First-principles data

[r2SCAN+U] LaMnRhO4 [P-1]: density ρ = 7.11 g/cc, formation energy with respect to competing phases = 85 meV per atom, N(EF) = 0.13 per eV per atom
[DFT-r2SCAN] Mn5Ge3 [Pbam]: density ρ = 6.75 g/cc, cohesive energy = 3.61 eV/atom, N(EF) = 0.371 per eV per atom
[r2SCAN+rVV10] Cu2Se [P41212]: density ρ = 6.96 g/cc, cohesive energy = 3.70 eV/atom [experiment: Cu2Se (berzelianite, Fm-3m): density = 6.836 g/cm³; Cu2Se (phase not stated): cohesive energy = 3.34 eV per atom (heats of formation)]
[r2SCAN+rVV10] MgCoTe3 [P21]: density ρ = 6.44 g/cc, formation energy with respect to competing phases = 53 meV per atom, cohesive energy = 3.34 eV/atom, N(EF) = 0.18 per eV per atom